{"formula": "titanium chromium nitride (Ti2CrN3)", "sg": "Immm", "case": "Bi_Ti defect, 25% Bi-doped", "xc": "GGA-PBEsol", "N(E) within ~0.4 eV of E_F [states/eV per atom]": 0.409, "spin polarization near the Fermi level [%]": -9.46, "total magnetization of the cell [μB]": 4.339, "largest local spin magnetic moment μ_spin [μB]": 2.157}
{"formula": "cadmium tin antimonide (CdSnSb2)", "sg": "R3m", "xc": "GGA-PBE", "N(E) within ~0.4 eV of E_F [states/eV per atom]": 0.256}
{"formula": "Hf2TiCN2", "sg": "P3m1", "case": "neutral Ti vacancy, 24-atom cell", "xc": "r²SCAN", "N(E) within ~0.4 eV of E_F [states/eV per atom]": 0.154}
{"formula": "nickel telluride (Ni5Te8)", "sg": "P-3m1", "case": "I_Te defect (3-fold site), 12.5% I-doped", "xc": "GGA-PBE", "N(E) within ~0.4 eV of E_F [states/eV per atom]": 0.629}